DFT results

compound  space group  system  method  remark  result
ZrSiO4  I4_1/amd  Y_Zr defect, charge-state-specific ground-state geometry  HSE06 hybrid DFT  the supercell may bias an open shell's anisotropy; not checked against measurements  slope of the formation energy with tensile biaxial strain in the (001) plane (charge +1, Fermi level at the valence band top) -150 meV/%; slope of the formation energy with tensile strain under uniaxial stress along [100] (charge +1, Fermi level at the valence band top, minimum over orientations) -77 meV/%; slope of the formation energy with tensile strain under uniaxial stress along [100] (charge +1, Fermi level at the valence band top, maximum over orientations) -67 meV/%
Si substitutional at the Ga site of freestanding single-layer GaS  -  -  r2SCAN+rVV10  -  most stable charge with Fermi level in mid gap 1 e
rutile TiO2 with 1 P for Ti and 1 N for O in 8 formula units  -  lowest arrangement found, stress-free, space group P1, the ideal rutile cell's axes a ≤ b, single domain at 0 K and fixed strain  DFT-LDA  the same calculation in r2SCAN+rVV10 missed its lab check; the cell is polar, so this may be a frozen ferroelectric's response; undoped rutile TiO2 comes out much too soft  mean static permittivity 64.9; static permittivity along a 50.8; static permittivity along b 73.0; static permittivity along c 70.9
polar orthorhombic (Pca21) Hf0.5Zr0.5O2 with Al on 6.25% of the cation sites and compensating vacancies on 1.56% of the O sites  -  (001) film at +1% biaxial strain, one quasi-random Hf15Zr15Al2O63 cell  r2SCAN+rVV10  -  mean Born effective charge of Al 3.35 e; mean Born effective charge of Hf 5.20 e; mean Born effective charge of Zr 5.28 e; mean Born effective charge of O -2.60 e
Cu2O(100) with 5.6×10¹⁴ cm⁻² bridging OH (copper native oxide model)  -  reaction O-H* + Hf(NMe2)4 → O-Hf(NMe2)3* + HNMe2 (Hf(NMe2)4 = tetrakis(dimethylamido)hafnium) at a full inhibitor layer of ethanol (bound by EtOH + OH* → C2H5O* + H2O; 5.6 per nm²), less one molecule per cell,, A = 1.43 nm² per cell  rev-vdW-DF2//r2SCAN+rVV10  not checked against measurements  transition-state energy (relative to the separated reactants) 0.65 eV; activation barrier (from the adsorbed state) 1.21 eV; reaction energy (from the separated reactants to the adsorbed products) 0.24 eV; reaction energy (from the separated reactants to the separated products) 0.00 eV
SiFClBr⁻ + F dissociation channel of electron attachment to an isolated SiF2ClBr molecule  -  -  r2SCAN-D4//ωB97X-D3(BJ)  not checked against measurements  thermochemical threshold energy at 0 K 3.85 eV
the gas-phase addition WO2Cl2 + H2 → W(OH)2Cl2  -  -  transition-state theory with Eckart tunneling on PW6B95-D3(BJ)//ωB97X-D3(BJ)  not checked against measurements; needs a change of spin, so may be far slower; may be far slower at low pressure; a path in another spin may be far faster; strong spin-orbit coupling is left out  log10 of the rate constant in cm³ molecule⁻¹ s⁻¹ (100 °C, singlet path, high-pressure limit) -44.6; log10 of the rate constant in cm³ molecule⁻¹ s⁻¹ (200 °C, singlet path, high-pressure limit) -38.7; log10 of the rate constant in cm³ molecule⁻¹ s⁻¹ (300 °C, singlet path, high-pressure limit) -34.4; log10 of the rate constant in cm³ molecule⁻¹ s⁻¹ (400 °C, singlet path, high-pressure limit) -31.2
cassiterite (SnO2)  -  Sc_Sn defect, N_defect = 1e20 cm^-3, charge state -1, free-carrier scattering omitted  r2SCAN + T-matrix and Boltzmann transport  this method missed its lab check on dopants that give free carriers; the defect's scattering is probably a little low  lattice thermal conductivity at 300 K (perpendicular to c) 36.9 W/(m K); lattice thermal conductivity at 300 K (along c) 52.1 W/(m K)
Rh vacancy on Si-terminated B20 RhSi(111)  -  non-reconstructed surface, lowest-γ termination  GGA-PBEsol  the same calculation in r2SCAN missed its lab check on pure metals' adatoms; a lower path may exist; this ideal face wouldn't be stable in equilibrium  migration barrier 2.33 eV; activation energy of diffusion, formation plus migration (stoichiometric crystal at 300 °C) 4.08 eV
fluorinated monoclinic ZrO2(-111) surface at a F coverage of 18.0 nm⁻²  -  top Zr atom (originally bonded to already come out onto the surface, 6.4 Å from its site, and has 6 F) carrying 1 Cl (the surface has 1 F fewer), restructured surface, 1.33 nm² supercell  r2SCAN+rVV10  the surface has many rebuilt forms, and lower ones may exist; the surface is metastable, as it has a lower form  Bader charge of the Zr atom 2.74 e; outward displacement of the Zr atom 0.00 Å; length of the Zr atom's shortest bond to the surface 2.20 Å; number of the Zr atom's remaining bonds to the surface 3
Pca2₁ Hf0.5Zr0.5O2 with 6.25% Sr on cation sites, compensated by vacancies on 3.12% of O sites  -  (111) film, -2% biaxial strain, one Hf15Zr15Sr2O62 SQS  r2SCAN+rVV10  -  effective coordination number of Sr 6.5; mean bond length of Sr 2.449 Å; effective coordination number of Hf 6.6; mean bond length of Hf 2.113 Å; effective coordination number of Zr 6.4; mean bond length of Zr 2.124 Å
AlAs  F-43m  (110) antiphase boundary, after in-plane rigid-body translation from the ideal structure, hole concentration 2×10²⁰ cm⁻³  PBEsol on r2SCAN geometries  not checked against measurements  fault energy 816 mJ/m²